Task: estimate the GGA-PBEsol result for ordered PbSnS1.5Se0.5 (Pm, no. 6) (+4.5% shear deformation between [010] and [100]).
Answer: mean distance to the nearest neighbour 2.834 Å and shortest distance from Sn to its first shell of neighbours 2.768 Å